{"formula": "WS2", "sg": "P63/mmc", "xc": "DFT (LDA)", "Hill shear modulus [GPa]": 47.94, "E_Hill [GPa]": 114.3, "elastic constant C11 [GPa]": 263.3, "elastic constant C12 [GPa]": 56.27, "elastic constant C13 [GPa]": 10.39, "elastic constant C33 [GPa]": 51.26, "expt.": "WS2 (P63/mmc): Young's modulus = 302.4 GPa (monolayer)"}
{"formula": "PbSe2Zn", "sg": "R-3m, No. 166", "xc": "DFT (LDA)", "Hill shear modulus [GPa]": 12.62, "E_Hill [GPa]": 33.06, "elastic constant C11 [GPa]": 72.73, "elastic constant C12 [GPa]": 27.28, "elastic constant C13 [GPa]": 17.80, "elastic constant C33 [GPa]": 26.61}
{"formula": "BeCd3Hg3S7", "sg": "R3m, No. 160", "xc": "PET-OMat-S (machine-learned potential)", "Hill shear modulus [GPa]": 8.58, "E_Hill [GPa]": 24.43, "elastic constant C11 [GPa]": 59.40, "elastic constant C12 [GPa]": 53.10, "elastic constant C13 [GPa]": 39.56, "elastic constant C33 [GPa]": 101.5}
{"formula": "C2NbTa", "sg": "Ama2, No. 40", "xc": "MACE-MPA-0 (machine-learned potential)", "Hill shear modulus [GPa]": 86.18, "E_Hill [GPa]": 236.9, "maximum phonon frequency at Γ (simulation cell) [cm^-1]": 568.1, "E − E(P-6m2 ordering) [meV/atom]": -9.064}
{"formula": "In3SbSeTe5", "sg": "Cm, No. 8", "xc": "PET-OMAD-S (machine-learned potential)", "Hill shear modulus [GPa]": 10.36, "E_Hill [GPa]": 28.32, "Poisson's ratio (Voigt–Reuss–Hill average)": 0.367, "aggregate compressional wave velocity VP [km/s]": 2.709, "polycrystalline shear wave velocity [km/s]": 1.242, "Debye temperature derived from elastic moduli [K]": 135.2}
{"formula": "Al3InN4", "sg": "Pm-3m, No. 221", "xc": "DFT (LDA)", "Hill shear modulus [GPa]": 176.9, "E_Hill [GPa]": 428.7, "elastic constant C11 [GPa]": 404.9, "elastic constant C12 [GPa]": 169.0, "elastic constant C44 [GPa]": 232.2}
{"formula": "AsBiGa2", "sg": "P-4m2, No. 115", "xc": "PBE+D3(BJ)", "remark": "doubtful: the cell is unstable against strain in DFT", "Hill shear modulus [GPa]": 24.54, "E_Hill [GPa]": 63.34, "elastic constant C11 [GPa]": 85.83, "elastic constant C12 [GPa]": 28.35, "elastic constant C13 [GPa]": 36.81, "elastic constant C33 [GPa]": 78.29}
{"formula": "Cs2ReCl6", "sg": "Fm-3m", "xc": "MACE-MPA-0 (machine-learned potential)", "Hill shear modulus [GPa]": 5.24, "E_Hill [GPa]": 13.17, "elastic constant C11 [GPa]": 18.37, "elastic constant C12 [GPa]": 4.35, "elastic constant C44 [GPa]": 4.30, "Poisson's ratio (Voigt–Reuss–Hill average)": 0.257}